Calculated properties

- Pb2Sn8Se5Te5 (P1), neutral point defect Sn(Pb) (next to 6 Se), 40-site supercell: HSE12s calculated largest spacing between adjacent energy levels near the Fermi level 0.298 eV, calculated energy of the lowest unoccupied state relative to the highest occupied state 0.298 eV
- TiAg2Al9 (P4/mmm), point defect Zn(Ag), site fraction 1/8: r2SCAN+rVV10 density of electronic states g(E) within roughly 0.4 eV on either side of the Fermi level 0.385 states/eV per atom
- (0 0 1) cotunnite-type manganese(II) fluoride surface (Pnma), 3.4 Å thick film: r2SCAN+rVV10 (remark: not the ground state) electron affinity 3.0 eV
- Ta6WMo5 (Immm), Sc substituting for Ta (next to 7 Mo and 1 W), 16.7% Sc: PBEsol density of electronic states g(E) within roughly 0.4 eV on either side of the Fermi level 0.964 states/eV per atom